Within DFT-r2SCAN, ordered In0.8Al0.2As (I-4m2) (in the In4AlP5 lattice) is found to have a calculated Eg^dir of 1.075 eV.

Ag2Ga2SSe3 (C2) (-0.8% (001) biaxial strain) was studied in DFT-HSE06, where its calculated Eg^dir equals 1.612 eV, its strain energy equals 0.771 meV atom⁻¹ and its average of the two in-plane principal stresses (tension taken as positive) equals -0.634 GPa.

magnesium metastannate (P2_1/m) was studied in r2SCAN+rVV10, where its calculated Eg^dir equals 2.199 eV.

Within DSH, O1-nickel dioxide (ε_[1-100] = +1.5%, uniaxial) is found to have a calculated Eg^dir of 2.709 eV.